Computed values

Task: estimate the GGA-PBEsol result for full-Heusler NbFe2Al [Fm-3m] (-1.5% biaxial strain in the (001) plane) (remark: without LO-TO splitting).
Answer: highest zone-center phonon frequency 364 cm⁻¹

Q: What does MACE-MPA-0 (machine-learned potential) give for Ca2TiSnO6 [P4/mmm] (on the lattice of Pb2TiSnO6) (remark: without LO-TO splitting)?
A: The highest zone-center phonon frequency is 732 cm⁻¹.